| compound | case | theory | remark | thermodynamic transition level ε(+2/+1) relative to the valence band maximum of amorphous InGaZn4O7 [eV] | thermodynamic transition level ε(+2/0) relative to the valence band maximum of amorphous InGaZn4O7 [eV] |
|---|---|---|---|---|---|
| near-interfacial V_O defect containing 2 added H atoms, a-Al2O3 on a-InGaZn4O7 | d_int = 0.2 Å (in a-InGaZn4O7, from interface #2) | r2SCAN meta-GGA | one site in one model; one charge is only metastable; includes a wider rearrangement of the stack; the same calculation in HSE06 missed its lab check | 3.15 | 2.22 |